First-principles data

crystal  space group  case  functional  density of electronic states g(E) within roughly 0.2 eV on either side of the Fermi level [states/eV per atom]  Fermi-surface average of vF [10⁵ m/s]  strain energy [meV per atom]  average in-plane normal stress (+ tensile, − compressive) [GPa]
RhPt2Zn  Cmmm  -4.5% biaxial strain in the (001) plane, other dimensions held  r2SCAN meta-GGA  0.679  5.555  117.1  -32.56